Calculations on the (110) surface of ScZrRuGa [P4mm] (4.6 Å film) with r2SCAN+SOC yield a vacuum work function of 3.90 eV.
With OFR2, we obtain for AlTiSiN [P6₃mc, hexagonal] (remark: doubtful: it includes the strain energy of another functional's geometry) a formation enthalpy of -0.44 eV atom⁻¹.
Calculations on MnPdPt₃Zn₃ [Pmmm, orthorhombic] with PET-OMat-S (machine-learned potential) yield a V/N of 14.7 Å^3/atom.
With hybrid DFT (HSE06), we obtain for the Nb₃Ir₄Zn (110) surface [P4/mmm, tetragonal] (film thickness 10.1 Å) (remark: doubtful: it includes the strain energy of another functional's geometry) a specific surface energy of 2.75 J/m².
Calculations on Ca₃SiO₄Br₂ [P-1, triclinic] with PBEsol+D3 yield an effective mass of electrons of 0.37 mₑ.
Calculations on a (100) thin film of Co₂Ge (thickness ≈ 7 Å, Ir substituted for the outermost Co) with HISS (remark: doubtful: the run may have ended in a false, metastable or unconverged electronic or spin state) yield a vacuum work function of 5.07 eV.
With DFT (r2SCAN), we obtain for a Va_Au⁰ center in PdAu₂Al₆ [C2/m, monoclinic] (calculated in a cell of 45 atoms) an electronic DOS in a window of about ±0.4 eV centered on the Fermi energy of 0.316 states/eV per atom.
With DFT (r2SCAN), we obtain for Co₂FeIn [Immm, orthorhombic] a polycrystalline P-wave velocity of 5.368 km s⁻¹, a polycrystalline transverse sound velocity of 2.859 km s⁻¹ and a Debye temperature from elastic constants of 403.3 K.